Calculated properties

* gaseous ZnCl(StBu), name: (tert-butanethiolato)chlorozinc: binary-encounter-Bethe (BEB) theory on G0W0 levels//ωB97X-D3(BJ) (remark: not checked against measurements) electron-impact TICS at 10 eV 0.159 Å², electron-impact TICS at 12 eV 0.876 Å², electron-impact TICS at 15 eV 3.32 Å², electron-impact TICS at 20 eV 8.13 Å², electron-impact TICS at 30 eV 14.9 Å², electron-impact TICS at 50 eV 20.3 Å²
* gaseous Rh(CO)(PF3), name: carbonyl(trifluorophosphine)rhodium: binary-encounter-Bethe (BEB) theory on G0W0 levels//ωB97X-D3(BJ) (remark: not checked against measurements) electron-impact TICS at 10 eV 0.487 Å², electron-impact TICS at 12 eV 1.41 Å², electron-impact TICS at 15 eV 2.72 Å², electron-impact TICS at 20 eV 5.37 Å², electron-impact TICS at 30 eV 9.92 Å², electron-impact TICS at 50 eV 14.1 Å²
* gaseous dmae, name: 2-dimethylaminoethoxyl radical: binary-encounter-Bethe (BEB) theory on Hartree-Fock orbitals with an ωB97M-V threshold (remark: not checked against measurements) electron-impact TICS at 10 eV 0.202 Å², electron-impact TICS at 12 eV 0.601 Å², electron-impact TICS at 15 eV 1.43 Å²
* gaseous P(vinyl)3, name: trivinylphosphine: binary-encounter-Bethe (BEB) theory on G0W0 levels//ωB97X-D3(BJ) (remark: not checked against measurements) electron-impact TICS at 10 eV 0.383 Å², electron-impact TICS at 12 eV 1.41 Å², electron-impact TICS at 15 eV 3.76 Å², electron-impact TICS at 20 eV 8.10 Å², electron-impact TICS at 30 eV 14.3 Å², electron-impact TICS at 50 eV 19.0 Å²
* gaseous InCl(OiPr), name: chloro(isopropoxo)indium: binary-encounter-Bethe (BEB) theory on G0W0 levels//ωB97X-D3(BJ) (remark: not checked against measurements) electron-impact TICS at 10 eV 0.134 Å², electron-impact TICS at 12 eV 0.785 Å², electron-impact TICS at 15 eV 2.79 Å², electron-impact TICS at 20 eV 6.80 Å², electron-impact TICS at 30 eV 12.4 Å², electron-impact TICS at 50 eV 17.2 Å²
* gaseous Ir(hfac)(CO)2, name: dicarbonyl(hexafluoroacetylacetonato)iridium: binary-encounter-Bethe (BEB) theory on G0W0 levels//ωB97X-D3(BJ) (remark: not checked against measurements) electron-impact TICS at 10 eV 0.208 Å², electron-impact TICS at 12 eV 1.11 Å², electron-impact TICS at 15 eV 2.77 Å², electron-impact TICS at 20 eV 7.12 Å², electron-impact TICS at 30 eV 16.0 Å², electron-impact TICS at 50 eV 25.2 Å²
* gaseous CFI, name: fluoroiodomethylene: binary-encounter-Bethe (BEB) theory on G0W0 levels//ωB97X-D3(BJ) (remark: not checked against measurements) electron-impact TICS at 10 eV 0.00829 Å², electron-impact TICS at 12 eV 0.651 Å², electron-impact TICS at 15 eV 1.88 Å², electron-impact TICS at 20 eV 3.60 Å², electron-impact TICS at 30 eV 5.99 Å², electron-impact TICS at 50 eV 7.75 Å²
* gaseous WFCl3, name: trichlorofluorotungsten: binary-encounter-Bethe (BEB) theory on G0W0 levels//ωB97X-D3(BJ) (remark: not checked against measurements) electron-impact TICS at 10 eV 0.209 Å², electron-impact TICS at 12 eV 0.505 Å², electron-impact TICS at 15 eV 2.16 Å², electron-impact TICS at 20 eV 5.98 Å², electron-impact TICS at 30 eV 11.1 Å², electron-impact TICS at 50 eV 15.1 Å²
* gaseous Nb(NtBu)F2, name: (tert-butylimido)difluoroniobium: binary-encounter-Bethe (BEB) theory on G0W0 levels//ωB97X-D3(BJ) (remark: not checked against measurements) electron-impact TICS at 10 eV 0.214 Å², electron-impact TICS at 12 eV 0.816 Å², electron-impact TICS at 15 eV 2.47 Å², electron-impact TICS at 20 eV 6.89 Å², electron-impact TICS at 30 eV 13.3 Å², electron-impact TICS at 50 eV 18.9 Å²
* gaseous InMe3(OH2), name: aquatrimethylindium: binary-encounter-Bethe (BEB) theory on G0W0 levels//ωB97X-D3(BJ) (remark: not checked against measurements) electron-impact TICS at 10 eV 0.387 Å², electron-impact TICS at 12 eV 1.09 Å², electron-impact TICS at 15 eV 3.00 Å², electron-impact TICS at 20 eV 6.76 Å², electron-impact TICS at 30 eV 12.2 Å², electron-impact TICS at 50 eV 16.6 Å²
* gaseous TiH(iPr)3, name: hydridotriisopropyltitanium: binary-encounter-Bethe (BEB) theory on Hartree-Fock orbitals with an ωB97M-V threshold (remark: not checked against measurements) electron-impact TICS at 10 eV 0.362 Å², electron-impact TICS at 12 eV 1.29 Å², electron-impact TICS at 15 eV 3.64 Å², electron-impact TICS at 20 eV 9.97 Å², electron-impact TICS at 30 eV 19.3 Å², electron-impact TICS at 50 eV 27.0 Å²
* gaseous GaBr3(PMe3), name: tribromo(trimethylphosphine)gallium: binary-encounter-Bethe (BEB) theory on G0W0 levels//ωB97X-D3(BJ) (remark: not checked against measurements) electron-impact TICS at 10 eV 0.0743 Å², electron-impact TICS at 12 eV 2.09 Å², electron-impact TICS at 15 eV 6.15 Å², electron-impact TICS at 20 eV 13.0 Å², electron-impact TICS at 30 eV 21.8 Å², electron-impact TICS at 50 eV 28.0 Å²
* gaseous AlHEt2, name: diethylhydridoaluminium: binary-encounter-Bethe (BEB) theory on G0W0 levels//ωB97X-D3(BJ) (remark: not checked against measurements) electron-impact TICS at 10 eV 0.0602 Å², electron-impact TICS at 12 eV 0.642 Å², electron-impact TICS at 15 eV 2.47 Å², electron-impact TICS at 20 eV 6.46 Å², electron-impact TICS at 30 eV 11.8 Å², electron-impact TICS at 50 eV 15.7 Å²
* gaseous Ir(CO)2(NO), name: dicarbonyl(nitrosyl)iridium: binary-encounter-Bethe (BEB) theory on G0W0 levels//ωB97X-D3(BJ) (remark: not checked against measurements) electron-impact TICS at 10 eV 0.332 Å², electron-impact TICS at 12 eV 1.41 Å², electron-impact TICS at 15 eV 2.91 Å², electron-impact TICS at 20 eV 5.67 Å², electron-impact TICS at 30 eV 10.3 Å², electron-impact TICS at 50 eV 14.4 Å²
* gaseous GeMe2(NH2)2, name: diaminodimethylgermane: binary-encounter-Bethe (BEB) theory on G0W0 levels//ωB97X-D3(BJ) (remark: not checked against measurements) electron-impact TICS at 10 eV 0.118 Å², electron-impact TICS at 12 eV 0.729 Å², electron-impact TICS at 15 eV 2.33 Å², electron-impact TICS at 20 eV 5.94 Å², electron-impact TICS at 30 eV 11.0 Å², electron-impact TICS at 50 eV 15.0 Å²
* gaseous GaCl(AsH3), name: (arsine)chlorogallium: binary-encounter-Bethe (BEB) theory on G0W0 levels//ωB97X-D3(BJ) (remark: not checked against measurements) electron-impact TICS at 10 eV 0.160 Å², electron-impact TICS at 12 eV 1.01 Å², electron-impact TICS at 15 eV 3.07 Å², electron-impact TICS at 20 eV 6.32 Å², electron-impact TICS at 30 eV 10.1 Å², electron-impact TICS at 50 eV 12.5 Å²
* gaseous RuHCl3, name: trichlorohydridoruthenium: binary-encounter-Bethe (BEB) theory on G0W0 levels//ωB97X-D3(BJ) (remark: not checked against measurements; a ground state's spin is unsure) electron-impact TICS at 10 eV 0.0387 Å², electron-impact TICS at 12 eV 0.453 Å², electron-impact TICS at 15 eV 2.37 Å², electron-impact TICS at 20 eV 6.36 Å², electron-impact TICS at 30 eV 11.4 Å², electron-impact TICS at 50 eV 15.3 Å²
* gaseous MoBr3, name: molybdenum tribromide: binary-encounter-Bethe (BEB) theory on G0W0 levels//ωB97X-D3(BJ) (remark: not checked against measurements) electron-impact TICS at 10 eV 0.156 Å², electron-impact TICS at 12 eV 0.989 Å², electron-impact TICS at 15 eV 4.23 Å², electron-impact TICS at 20 eV 8.88 Å², electron-impact TICS at 30 eV 14.2 Å², electron-impact TICS at 50 eV 17.7 Å²
* gaseous AsH2(NHtBu), name: (tert-butylamino)arsine: binary-encounter-Bethe (BEB) theory on Hartree-Fock orbitals with an ωB97M-V threshold (remark: not checked against measurements) electron-impact TICS at 10 eV 0.251 Å²
* gaseous Ga(NHMe), name: (methylamido)gallium: binary-encounter-Bethe (BEB) theory on G0W0 levels//ωB97X-D3(BJ) (remark: not checked against measurements) electron-impact TICS at 10 eV 0.424 Å², electron-impact TICS at 12 eV 1.10 Å², electron-impact TICS at 15 eV 2.16 Å², electron-impact TICS at 20 eV 4.16 Å², electron-impact TICS at 30 eV 6.82 Å², electron-impact TICS at 50 eV 8.96 Å²
* gaseous Sn(NHMe)4, name: tetrakis(methylamido)tin: binary-encounter-Bethe (BEB) theory on G0W0 levels//ωB97X-D3(BJ) (remark: not checked against measurements) electron-impact TICS at 10 eV 0.668 Å², electron-impact TICS at 12 eV 1.95 Å², electron-impact TICS at 15 eV 4.64 Å², electron-impact TICS at 20 eV 10.7 Å², electron-impact TICS at 30 eV 19.2 Å², electron-impact TICS at 50 eV 26.1 Å²
* gaseous ReS3, name: rhenium trisulfide: binary-encounter-Bethe (BEB) theory on G0W0 levels//ωB97X-D3(BJ) (remark: not checked against measurements) electron-impact TICS at 10 eV 0.122 Å², electron-impact TICS at 12 eV 1.30 Å², electron-impact TICS at 15 eV 4.26 Å², electron-impact TICS at 20 eV 8.44 Å², electron-impact TICS at 30 eV 13.5 Å², electron-impact TICS at 50 eV 16.7 Å²
* gaseous La(OH)(OEt)2, name: diethoxo(hydroxo)lanthanum: binary-encounter-Bethe (BEB) theory on Hartree-Fock orbitals with an ωB97M-V threshold (remark: not checked against measurements) electron-impact TICS at 10 eV 0.315 Å², electron-impact TICS at 12 eV 1.16 Å², electron-impact TICS at 15 eV 3.12 Å², electron-impact TICS at 20 eV 7.51 Å², electron-impact TICS at 30 eV 14.0 Å², electron-impact TICS at 50 eV 20.0 Å²
* gaseous Ir(hfac)(CO), name: carbonyl(hexafluoroacetylacetonato)iridium: binary-encounter-Bethe (BEB) theory on G0W0 levels//ωB97X-D3(BJ) (remark: not checked against measurements) electron-impact TICS at 10 eV 0.497 Å², electron-impact TICS at 12 eV 1.57 Å², electron-impact TICS at 15 eV 3.32 Å², electron-impact TICS at 20 eV 7.48 Å², electron-impact TICS at 30 eV 15.6 Å², electron-impact TICS at 50 eV 23.8 Å²